Calculated properties

Formula	Space group	Method	Remark	Energy of formation [eV per atom]	measured
InGa2AlTe4	P3m1, no. 156	vdW-DF-cx	-	-0.3	-
Ti11Cr2In3	Pmm2, no. 25	PBE	-	0.0	-
NiAl2	Cmcm, no. 63	MACE-MPA-0 (machine-learned potential)	-	-0.4	-
SnCdO2	P4/nmm	rev-vdW-DF2	-	-1.1	-
ordered CeSi0.5Ge0.5	Pmn21, no. 31	LDA	-	-0.6	-
In2GaAs3	P3m1, no. 156	optB88-vdW	doubtful: it includes the strain energy of another functional's geometry	-0.2	-
Ti2RuIrO8	Cmm2	revTPSS	doubtful: it includes the strain energy of another functional's geometry	-1.9	-
Y3Sc2In3N8	Cm	PBEsol	-	-1.1	-
TiRh	P-6m2, no. 187	PET-OMAD-S (machine-learned potential)	-	-0.5	TiRh (phase not stated): formation enthalpy -143 kJ/mol (calorimetry at 1400 K, high-temperature mixing calorimetry)
GaAl5N6	P3m1	LDA	doubtful: it includes the strain energy of another functional's geometry	-1.5	-
Eu12Rh6Pb	Im-3	PBE+U	-	-0.3	-
MnNbO4	Cmmm, no. 65	LDA	not the ground state; doubtful	-2.7	-
Ta6HfC7	Immm, no. 71	PBEsol	-	-0.7	-
Cr3Fe3Sn2	Amm2, no. 38	SevenNet-l3i5 (machine-learned potential)	-	0.1	-
Li2ZnTiH8	P-1	PET-OMat-S (machine-learned potential)	doubtful: it relaxed to a cell whose proportions differ from the given one's by over 8%	-0.2	-
Ti2TaVSi8	C222	r2SCAN	-	-0.5	-
ZrTa5C6	P-3m1, no. 164	PET-OMAD-S (machine-learned potential)	-	-0.8	-
Ga6SbBi5	Cm, no. 8	PET-MAD-S 1.6 (machine-learned potential)	-	-0.1	-
MnFePtNi	Pmmm, no. 47	PET-OMat-S (machine-learned potential)	-	-0.2	-
TiPtS4	P2/m, no. 10	PBE+D3(BJ)	-	-0.8	-
ordered Ge0.5Si0.5C	P3m1, no. 156	PET-OMAD-S (machine-learned potential)	-	0.1	-
Ge2YGaTe5	R3m	rev-vdW-DF2	-	-0.5	-
VSn2S4Se2	P3m1, no. 156	PBEsol	doubtful: it includes the strain energy of another functional's geometry	-0.5	-
orthorhombic dicobalt silicide	-	SevenNet-l3i5 (machine-learned potential)	-	-0.5	formation enthalpy -27.6 kcal/mol (298 K, listed as formation energy)